{"compound": "rutile TiO2 with 2 Sc for Ti and 1 O vacancy in 12 formula units", "system": "lowest arrangement found, stress-free, space group Pm, the ideal rutile cell's axes a ≤ b", "method": "r2SCAN+rVV10", "remark": "not checked against measurements; the rutile cell can't hold a distortion that may lower it", "a [Å]": 4.618, "unit cell parameter b [Å]": 4.618, "lattice parameter c [Å]": 3.025, "formula unit volume Vfu [Å3]": 32.22, "maximum absolute deviation of the lattice angles α, β, γ from 90° [deg]": 2.4}
{"compound": "w-ZnO with 4.17% Ge and 4.17% compensating vacancies on the cation sublattice", "system": "no applied stress, one SQS realization with cell contents Zn44Ge2O48", "method": "DFT (LDA)", "remark": "not checked against measurements", "lattice constant a [Å]": 3.188, "lattice constant c [Å]": 5.144}
{"compound": "magnesium- and zirconium-codoped wurtzite GaN, with 25% and 25% of cation sites occupied, respectively", "system": "no applied stress, one SQS realization with cell contents Ga24Mg12Zr12N48", "method": "DFT-PBEsol", "remark": "not checked against measurements", "lattice constant a [Å]": 3.355, "lattice constant c [Å]": 5.179}
{"compound": "Ca4Ti3O10 member of the Ruddlesden-Popper homologous series", "system": "P21/c, zero stress, ideal RP cell axes, a ≤ b", "method": "DFT-PBEsol", "remark": "the Ruddlesden-Popper cell can't hold tilts that may lower it", "a [Å]": 3.820, "unit cell parameter b [Å]": 3.820, "lattice parameter c [Å]": 26.903, "formula unit volume Vfu [Å3]": 196.29}
{"compound": "rock salt Zn0.67Mg0.33O with Y on 4.17% of the cation sites and compensating vacancies on 2.08% of the cation sites", "system": "stress-free, one quasi-random Zn29Mg16Y2O48 cell", "method": "DFT (LDA)", "remark": "not checked against measurements", "lattice constant a [Å]": 4.225}
{"compound": "elemental ruthenium (Ru)", "space_group": "No. 194", "method": "DFT-PBEsol", "a [Å]": 2.692, "lattice parameter c [Å]": 4.247}
{"compound": "boron-doped wurtzite GaN (16.7% of cation sites)", "system": "(0001) thin film under +2% biaxial strain, one quasirandom Ga40B8N48 supercell", "method": "r2SCAN+rVV10", "remark": "not checked against measurements", "lattice constant a [Å]": 3.132, "lattice constant c [Å]": 4.972}
{"compound": "polar o-phase ZrO2:Ce (12.5% of cations) with the Ce atoms clustered on neighbouring sites", "system": "unstrained Zr28Ce4O64 supercell", "method": "DFT-PBEsol", "lattice constant a [Å]": 5.287, "b-axis lattice parameter [Å]": 5.104, "lattice constant c [Å]": 5.129}